PET-OMAD-S (machine-learned potential) run on Zn4RuLa (space group F-43m) finished: incompressibility = 108 GPa
SevenNet-l3i5 (machine-learned potential) run on Ti3SiB (space group Cmcm), constrained to the Ti3SiC lattice finished: incompressibility = 156 GPa
PBEsol run on titania (TiO2) (space group P4_2/mnm), constrained to the SnO2 lattice finished: incompressibility = 88 GPa; vs expt.: unstrained TiO2 (rutile, P42/mnm): bulk modulus = 206 GPa
PET-OMat-S (machine-learned potential) run on Ag3Ni3La2Sr (space group P-62m) finished: incompressibility = 60 GPa
PET-OMat-S (machine-learned potential) run on Al2AgCuS3Te (space group Pm) finished: incompressibility = 49 GPa
PBEsol run on Zn4Ag5Ta (space group P4/mmm) finished: incompressibility = 126 GPa
PET-OMat-S (machine-learned potential) run on Fe2RuV (space group P4/mmm) finished: incompressibility = 116 GPa
SevenNet-l3i5 (machine-learned potential) run on Ni4Co (space group I4/mmm) finished: incompressibility = 220 GPa
r2SCAN run on CdZrF6 (space group R-3) (remark: doubtful: the cell is unstable against strain in DFT) finished: incompressibility = 5 GPa
r2SCAN run on TiYGe (space group P4/nmm) finished: incompressibility = 93 GPa
MACE-MPA-0 (machine-learned potential) run on Zn5Au (space group Cmmm) finished: incompressibility = 82 GPa
r2SCAN run on CdMgCs4Ge2 (space group C2/m), constrained to the Cs4MgCdPb2 lattice finished: incompressibility = 6 GPa
PET-OMAD-S+D3(BJ) (machine-learned potential) run on K2Li2HfTe4 (space group C2/m) finished: incompressibility = 31 GPa
SevenNet-l3i5 (machine-learned potential) run on Hg2Mg2CsAs3 (space group Pmmm) finished: incompressibility = 23 GPa
r2SCAN run on FeIr2Al4 (space group I4/mmm) finished: incompressibility = 192 GPa
PET-OMat-S (machine-learned potential) run on SiNiGe (space group Pnma) finished: incompressibility = 110 GPa
PET-OMat-S (machine-learned potential) run on Ni2AuTe6 (space group P-31m) finished: incompressibility = 56 GPa
PBEsol run on Pd6MnNb (space group P4/mmm) finished: incompressibility = 202 GPa
EAM (force field) run on Ni4Pd3Pt (space group I4/mmm) finished: incompressibility = 170 GPa
MACE-MPA-0 (machine-learned potential) run on Sc2Fe17 (space group R-3m) finished: incompressibility = 102 GPa
EAM (force field) run on CoCu3Al (space group I4mm) (remark: doubtful: the cell is unstable against strain in DFT) finished: incompressibility = 110 GPa
MACE-MPA-0 (machine-learned potential) run on MoErN2 (space group R-3m) (remark: not the ground state) finished: incompressibility = 204 GPa
PBEsol run on CdPu3 (space group P4mm) finished: incompressibility = 81 GPa
PET-OMAD-S (machine-learned potential) run on Au2InAlSSe3 (space group P1) finished: incompressibility = 26 GPa